Computed values

Task: estimate the r²SCAN ΔSCF result for interstitial H next to interstitial N in wurtzite AlN (P63mc) (charge 0, atom: Al with 5 N at 1.87 to 2.10 Å, 1.9 Å from the defect) (remark: such values missed their lab check, which had only other elements).
Answer: core-level Al 2p binding-energy shift (relative to the perfect crystal) 0.07 eV, initial-state part of the Al 2p shift (relative to the perfect crystal) 0.07 eV and final-state (screening) part of the Al 2p shift (relative to the perfect crystal) 0.00 eV

Task: estimate the r²SCAN ΔSCF on HSE06 geometries result for an Al atom (bonded to 5 O at 1.79 to 1.94 Å; 2.3 Å from the defect's centre; 5.5 Å into the amorphous Al2O3 from the interface) at an O vacancy (charge 0; 4.2 Å into the amorphous Al2O3 from the interface) in a stack of amorphous Al2O3 film on amorphous In3GaZn2O8 (remark: atoms' shifts narrowly missed their lab check; one small model of the interface; the frozen core made Al's shifts 12% off in test molecules).
Answer: core-level Al 2p binding-energy shift (relative to the same atom without the defect) -0.26 eV

Task: estimate the LAK ΔSCF on r²SCAN geometries result for an Al atom (bonded to 7 Ti at 2.64 to 2.84 Å, 1 Al at 2.83 Å and 1 Hf at 3.12 Å; bonded to the added Al; in the electrode's outer plane) at Al on Ti's site (in the electrode's outer plane) in a stack of Ti3AlC(001)/a-HfO2/Ti3AlC(001) stack (remark: atoms' shifts narrowly missed their lab check; one small model of the interface; the stack's own moments are left out; the frozen core made Al's shifts 12% off in test molecules).
Answer: core-level Al 2p binding-energy shift (relative to the mean line inside the electrode without the defect) -0.50 eV

Q: What does HSE06 ΔSCF give for an Al atom (bonded to 5 O at 1.75 to 1.94 Å; 1.6 Å into the amorphous Al2O3 from the interface at the C face (000-1) of 4H-SiC) in a stack of Al2O3 on 4H-SiC(0001) (remark: atoms' shifts narrowly missed their lab check; one small model of the interface; the frozen core made Al's shifts 12% off in test molecules)?
A: The core-level Al 2p binding-energy shift (relative to the mean line inside the amorphous Al2O3) is -0.38 eV.